formula & symmetry & case & theory & result \\
\hline
CaMg5ZnCu & C2 & - & HSE06 & density of states within about 0.4 eV of the Fermi level 0.389 states/eV per atom \\
HfZrNi4 & P-3m1 & - & PBEsol & density of states within about 0.4 eV of the Fermi level 0.978 states/eV per atom \\
CdSb2 & Pa-3 & - & HSEsol & density of states within about 0.4 eV of the Fermi level 0.538 states/eV per atom \\
V2P & Pnma & - & r²SCAN & density of states within about 0.4 eV of the Fermi level 0.747 states/eV per atom \\
copper nickel tin sulfide (Cu$_{2}$NiSnS$_{4}$) & Fmm2 & - & PBEsol & density of states within about 0.4 eV of the Fermi level 0.627 states/eV per atom \\
Zr2Cd3Ga & Fmmm & - & TASK & density of states within about 0.4 eV of the Fermi level 0.474 states/eV per atom \\
CrPd5Te & P4/mmm & at 16 GPa & r²SCAN & density of states within about 0.4 eV of the Fermi level 0.622 states/eV per atom; largest spin moment on one atom 3.611 μB \\
Sc$_{7}$P$_{3}$ & P6$_{3}$mc & - & rev-vdW-DF2 & density of states within about 0.4 eV of the Fermi level 1.007 states/eV per atom \\
NbHfPbCaO$_{6}$ & P4/nmm & - & PBEsol & density of states within about 0.4 eV of the Fermi level 0.354 states/eV per atom \\
Mn$_{3}$STe$_{2}$ & P3m1 & - & r²SCAN & density of states within about 0.4 eV of the Fermi level 0.317 states/eV per atom; spin polarisation near the Fermi level -83.62 %; largest spin moment on one atom 4.490 μB \\
NiPt$_{2}$Mg & P4/mmm & (100)-layered antiferromagnetic order & LDA & density of states within about 0.4 eV of the Fermi level 0.976 states/eV per atom; largest spin moment on one atom 0.000 μB \\
Zr2V6SiGe3 & C2 & - & MGGAC & density of states within about 0.4 eV of the Fermi level 0.684 states/eV per atom; spin polarisation near the Fermi level 17.73 %; largest spin moment on one atom 1.371 μB \\
NiCoIr$_{2}$Si$_{2}$ & P3m1 & - & HISS & density of states within about 0.4 eV of the Fermi level 0.351 states/eV per atom \\
V3SnO8 & P2 & +2.25% biaxial strain in the (100) plane & PBEsol+SOC & density of states within about 0.4 eV of the Fermi level 0.457 states/eV per atom; largest spin moment on one atom 1.165 μB; largest orbital moment on one atom, in size 0.024 μB \\
GaIn$_{3}$Pt$_{10}$Y$_{2}$ & Amm2 & cell parameters taken from Y$_{2}$Pt$_{10}$Al$_{3}$Ga & PBEsol & density of states within about 0.4 eV of the Fermi level 0.274 states/eV per atom \\
MoTaN$_{2}$ & Pmm2 & ordering with Pmm2 symmetry, 17% of pairs unlike & LAK & density of states within about 0.4 eV of the Fermi level 0.347 states/eV per atom \\
Au$_{2}$V & Cmcm & +2.4% equibiaxial strain in (010) & PBEsol & density of states within about 0.4 eV of the Fermi level 0.945 states/eV per atom; largest spin moment on one atom 1.945 μB; energy relative to the unstrained cell 18.49 meV/atom; mean in-plane stress, positive in tension 7.154 GPa \\
RuAlNb & Pmma & - & SCAN+rVV10 & density of states within about 0.4 eV of the Fermi level 0.626 states/eV per atom \\
Mg$_{4}$CaSr$_{5}$Ba$_{6}$ & C2/m & -1% equibiaxial strain in (010) & PBEsol & density of states within about 0.4 eV of the Fermi level 1.253 states/eV per atom; mean in-plane stress, positive in tension -0.193 GPa \\
Pt5Ni & P4/mmm & spins alternating (110) planes & HISS & density of states within about 0.4 eV of the Fermi level 0.624 states/eV per atom; largest spin moment on one atom 1.431 μB \\
Pt$_{3}$Ti$_{2}$S$_{4}$Se$_{6}$ & P3m1 & - & r2SCAN+D3(BJ) & density of states within about 0.4 eV of the Fermi level 0.312 states/eV per atom \\
AlB2-type MnB2 & P6/mmm & +3.38% shear strain between [1-100] and [0001] & HISS & density of states within about 0.4 eV of the Fermi level 0.066 states/eV per atom \\
Bi$_{2}$SnHf$_{6}$ & P$\bar{6}$2m & ordering with P$\bar{6}$2m symmetry, 42% of pairs unlike & HSE06 & density of states within about 0.4 eV of the Fermi level 0.419 states/eV per atom \\
Ni$_{2}$CuTi$_{5}$ & I4/mmm & - & r²SCAN & density of states within about 0.4 eV of the Fermi level 1.459 states/eV per atom \\